Computed values

Task: estimate the HSE06 on r2SCAN geometries result for an In atom (bonded to 5 O; to 6 O without the defect; 2.96 Å from the defect) at an O vacancy holding two H (charge 0; as two H on metals; the missing O was bonded to 2 In, 1 Ga and 1 Zn; nearest metals Ga at 1.7 Å, Zn at 2.1 Å, In at 2.5 Å, In at 2.8 Å and Ga at 2.9 Å) in amorphous InGaZnO4 of low density (5.53 g/cm³) (remark: such values missed their lab check, which had only other elements; a learned potential made the glass).
Answer: ¹¹⁵In quadrupolar coupling constant C_Q -163 MHz

Q: What does rev-vdW-DF2 on r2SCAN+rVV10 geometries give for the reaction Si-O + HCl → Si-Cl + H-O of one molecule with one Si-O bond in amorphous-phase SiO$_{2}$ (single 1.62 Å bond picked for low TS energy, attacked Si 4-fold coordinated by O, leaving O 2-fold coordinated by Si, bond angle at that O 128°) (remark: not checked against measurements; a learned potential made the glass)?
A: The pre-reactive complex energy relative to the separated reactants (free molecule and empty glass) is -0.27 eV.

Q: What does ωB97M-V//ωB97X-D3(BJ) give for the gas-phase dissociation SiMe2Br2⁻ → SiMeBr2 + CH3⁻ (remark: not checked against measurements)?
A: The dissociation energy D_0 is 4.15 eV.

Task: estimate the PBEsol on HSE06 geometries result for N on O's site next to Si on Hf's site in monoclinic HfO2 in P21/c (charge 0, spin 1/2, on the O site with 4 Hf at a mean 2.20 Å, about C1 symmetry) (remark: this charge is never the stable one).
Answer: spin population summed over all Hf atoms 0.02 electrons, spin population summed over all N atoms 0.67 electrons, spin population summed over all O atoms 0.31 electrons and spin population summed over all Si atoms 0.00 electrons